Simulation summary

MACE-MPA-0+D3(BJ) (machine-learned potential) predicts that trigonal Mg₂CdZn₃S₆ [P3m1] has a compression modulus of 66 GPa.

DFT-r2SCAN predicts that tetragonal Sr₂CuN₂ [I4/mmm] has a V/N of 18.2 Å³ per atom.